We ran rMS-RPBEl on the (110) surface of Rb2Te5 (space group C2/m) (13.5 Å film) and found that its calculated minimum direct energy gap is 1.153 eV.

When Mg10SeSTe8 (space group C222) is calculated with WC (remark: doubtful: it includes the strain energy of another functional's geometry), the formation energy is -0.92 eV per atom.

When a Hg_Al center in InAlTe3 (space group R3m, No. 160) (sublattice concentration 1/7) is calculated with r²SCAN+rVV10 (remark: doubtful: the result may have an error that comes from the set-up or the analysis), the DOS within ~0.4 eV of E_F is 0.374 states/eV per atom.

When a Hf_Y center (12-fold site) in Y4O (space group Pm-3m, No. 221) (sublattice concentration 1/32) is calculated with r2SCAN, the substitution energy E_sub is 0.14 eV.

When the (010) surface of CaAuBiSe3 (space group P21/m) (6.0 Å film) is calculated with HLE17, the ionisation energy is 6.16 eV.

When an Al_In⁰ center (site 1 of 2) in InGa2AlP4 (space group Amm2, No. 38) (calculated in a cell of 32 atoms) is calculated with DD-r²SCANH, the calculated maximum gap around the Fermi energy is 2.256 eV and the calculated E_gap (HOMO-LUMO) is 2.256 eV.

When Ti5Mo3 (space group P4/mmm) is calculated with PET-OMAD-S (machine-learned potential), the volume per atom is 15.7 A^3/atom.

When an Ag_Zr center in ZrGeO4 (zirconium orthogermanate) (space group C2/c, No. 15) (sublattice concentration 1/4) is calculated with r2SCAN, the M_tot per cell is 1 μ_B and the largest local magnetic moment (spin contribution) is 0.318 μ_B.

When Sc2FeC2 (space group C2/m) is calculated with PBEsol, the formation energy is -0.47 eV per atom.

When a (101)-oriented CaNi4Si2 surface (space group I4/mcm, No. 140) (slab thickness = 12.7 Å) is calculated with PBEsol, the DOS within ~0.2 eV of E_F is 0.583 states/eV per atom.

When a V_Ca⁰ center (next to 6 Cu and 6 P) in Ca3Cu2Zn2P4 (space group P-3m1, No. 164) (calculated in a cell of 33 atoms) is calculated with r²SCAN+D4, the calculated maximum gap around the Fermi energy is 0.426 eV and the calculated E_gap (HOMO-LUMO) is 0.000 eV.

We ran PET-MAD-S 1.6 (machine-learned potential) on the (11-20) surface of Zr4Sb2AsP (space group P-3m1) (3.8 Å film) (remark: doubtful) and found that its γ_surf is 1.17 J m-2.

When Cr4Ru8Be3Sn (space group Pm-3m, No. 221) is calculated with r2SCAN, the element-resolved orbital moment for the most magnetic element is -0.005 μ_B, the energy relative to the composition-weighted average of CrRu2Sn and CrRu2Be in their Fm-3m forms is 67.42 meV/atom, the Poisson's ratio (Hill) is 0.306, the longitudinal wave velocity of the polycrystalline aggregate is 6.285 km/s, the shear sound speed (polycrystalline) is 3.321 km/s and the θ_D^el is 474.7 K.

When a (11-20)-oriented CdZn2S2Te surface (space group P3m1, No. 156) (slab thickness = 6.1 Å) is calculated with SevenNet-l3i5 (machine-learned potential), the γ_surf is 0.27 J m-2.

We ran r2SCAN on NiPtBi2 (space group P-3m1, No. 164) and found that its DOS within ~0.4 eV of E_F is 0.544 states/eV per atom.

When a S_O center (site 1 of 3) in keatite (silicon dioxide) (sublattice concentration 1/24) is calculated with SevenNet-0+D3(BJ) (machine-learned potential), the substitution energy E_sub is 3.85 eV.

We ran SevenNet-0 (machine-learned potential) on a V_P⁰ center (site 1 of 4) in GaAl4P4As (space group Cm, No. 8) (relative to the pure elements, supercell of 30 atoms) and found that its ΔE_f is 3.75 eV.

We ran SevenNet-l3i5 (machine-learned potential) on an O_C center in TiNb4C4 (space group I4/m, No. 87) (sublattice concentration 1/16) and found that its substitution energy E_sub is -1.38 eV.

We ran rSCAN on NbMoSi (space group P-62m, No. 189) and found that its DOS within ~0.4 eV of E_F is 0.399 states/eV per atom.

We ran PBEsol on an Ag_In center in thortveitite-type indium pyrosilicate (sublattice concentration 1/6) and found that its M_tot per cell is 2 μ_B and its largest local magnetic moment (spin contribution) is 0.753 μ_B.

We ran PET-OMat-S (machine-learned potential) on K2ThAu2Te4 (space group C2/m, No. 12) and found that its lowest ω_opt(Γ) (< 0 if imaginary) is 17.87 cm⁻¹.

When the (010) surface of SrPtIn (space group Pnma) (6.8 Å film) is calculated with r2SCAN, the calculated band gap is 0.00 eV.

When Re substituting for Mo (next to 2 Mo, 8 Pt and 2 W) in WMoPt2 (space group Pm) (1 in 8) is calculated with MS1, the DOS within ~0.4 eV of E_F is 0.733 states/eV per atom.

When the (110) surface of La5AgZn4 (space group P4/mmm) (10.5 Å film) is calculated with HSE06, the calculated band gap is 0.00 eV.